Calculations on BaLuCuFeO5 (space group P4mm) with HSE06 yield a calculated direct band gap of 3.42 eV. Calculations on NpPaK2N4 (space group P2/m) with r²SCAN yield a K 3p electron count per atom (filled states) of 6.0, a centre of gravity of the occupied K 3p states with respect to the top of the valence band of -14.86 eV, a Pa 6d electron count per atom (filled states) of 1.9, a centre of gravity of the occupied Pa 6d states with respect to the top of the valence band of -3.21 eV, a Pa 5f electron count per atom (filled states) of 1.6 and a centre of gravity of the occupied Pa 5f states with respect to the top of the valence band of -1.97 eV. With r2SCAN+U, we obtain for TiCaRbF6 (space group Imma) a Rb 4p electron count per atom (filled states) of 6.0, a centre of gravity of the occupied Rb 4p states with respect to the top of the valence band of -10.46 eV, a Ti 3d electron count per atom (filled states) of 2.0, a centre of gravity of the occupied Ti 3d states with respect to the top of the valence band of -3.56 eV, a F 2p electron count per atom (filled states) of 5.7 and a centre of gravity of the occupied F 2p states with respect to the top of the valence band of -5.26 eV. Calculations on VMn2F6 (space group P4_2/mnm) with r2SCAN+U yield a max. atomic-sphere spin moment ms of 4.26 Bohr magnetons, an avg. spin splitting (VBM − 1 eV to VBM) of 0.009 eV, an average spin splitting in the lowest 1 eV of unoccupied states of 0.008 eV and an energy of the lowest competing magnetic order relative to the lowest altermagnetic order of 2.1 meV per magnetic atom. With r2SCAN+rVV10, we obtain for C9H6Cl2N2S (space group P2_1/c) an energy above hull (E_hull) of 315 meV/atom, a cohesive energy per atom of 4.95 eV/atom and a D_calc of 1.70 g/cc. Calculations on In4Au2Ca3 (space group C2/m) with r²SCAN yield an electronic density of states at the Fermi level N(EF) of 0.41 per eV per atom. Calculations on Ir9NiW2 (space group P4/mmm) with r²SCAN yield a principal component of the electric field gradient at the nickel site of -3.45 ×10²¹ V/m², a quadrupole asymmetry parameter for nickel of 0.09, an absolute value of the nuclear quadrupole coupling constant of nickel of 13.5 MHz and a highest-frequency Ni NQR line of 6.76 MHz. With r²SCAN, we obtain for BaBiO3 (space group Imma) a bare Drude plasma energy of 3.71 eV, a minimum Drude plasma frequency over polarization directions of 3.45 eV, a position of the lowest plasmon resonance of 1.68 eV, an interband transition threshold of 2.40 eV, a width of the transparent region above the plasmon frequency of 0.73 eV and a percentage of solar radiation absorbed by an opaque slab of 59 %.